Simulation summary

Compound; Space group; System; Method; Remark; Result
Ga2In2BAs5; No. 8; -; vdW-DF3-opt1; -; calculated highest occupied to lowest unoccupied eigenvalue gap 0.039 eV
InSiTe3; P-31m; Ga substituting for Te, 1 in 18; rVV10; -; calculated highest occupied to lowest unoccupied eigenvalue gap 0.000 eV
beta-Ga2Se3; Cc; Rh substituting for Ga (site 1 of 2), 8.33% Rh; HSE06; -; calculated highest occupied to lowest unoccupied eigenvalue gap 0.905 eV
In7N2PAs4; No. 44; P_In⁰ center (site 1 of 7), cell size N_atoms = 28; r²SCAN; -; calculated highest occupied to lowest unoccupied eigenvalue gap 0.000 eV
AgCN4H4; P-1; Pt substituting for Ag, 1 in 4; HSE06+D3(BJ); -; "calculated highest occupied to lowest unoccupied eigenvalue gap 1.585 eV; total magnetic moment per cell 1 μB; maximum spin magnetic moment on a single atom 0.595 μB"
Ni5SiSe2; -; v_Se⁰ center in a sheet, cell size N_atoms = 32; SCAN+rVV10; -; calculated highest occupied to lowest unoccupied eigenvalue gap 0.000 eV
Nb5Ta2N7; No. 187; P_N center (site 3 of 4), 4.76% P substitution; HSE06; -; calculated highest occupied to lowest unoccupied eigenvalue gap 0.000 eV
In7As4Sb3; No. 146; Hg_In center (site 2 of 3), 7.14% Hg substitution; optB88-vdW; -; calculated highest occupied to lowest unoccupied eigenvalue gap 0.000 eV
AsP3; No. 8; -; HSE06+D3(BJ); -; calculated highest occupied to lowest unoccupied eigenvalue gap 0.000 eV
HgCdSeTe; No. 3; Al_Hg center (next to 2 Se and 2 Te), 1/6 substitution; PBEsol; -; calculated highest occupied to lowest unoccupied eigenvalue gap 0.000 eV
CdLi2SiS4; No. 82; vanadium atom occupying a Si lattice site, 1/4 substitution; HISS; -; "calculated highest occupied to lowest unoccupied eigenvalue gap 2.717 eV; total magnetic moment per cell 1 μB; maximum spin magnetic moment on a single atom 1.004 μB"
C40 CrSi2; P6222; Au substituting for Si, 1 in 18; PBEsol; doubtful: the moment doesn't fit the electron count, so bands are partly filled on this k-mesh; calculated highest occupied to lowest unoccupied eigenvalue gap 0.000 eV
post-perovskite MgGeO3; Cmcm; P substituting for Mg, 1 in 6; HSE06; -; "calculated highest occupied to lowest unoccupied eigenvalue gap 1.223 eV; total magnetic moment per cell 1 μB; maximum spin magnetic moment on a single atom 0.367 μB"
Ga3In4Sb7; No. 119; Al_Ga center (site 2 of 2), 1/6 substitution; PBEsol; -; calculated highest occupied to lowest unoccupied eigenvalue gap 0.000 eV
Ruddlesden-Popper Mn2Sr3O7; -; Re_Mn center, 1/8 substitution; PBE0; not the ground state; "calculated highest occupied to lowest unoccupied eigenvalue gap 0.000 eV; total magnetic moment per cell 24 μB; maximum spin magnetic moment on a single atom 3.372 μB"
B20 RuGe; No. 198; -; optB88-vdW; -; calculated highest occupied to lowest unoccupied eigenvalue gap 0.118 eV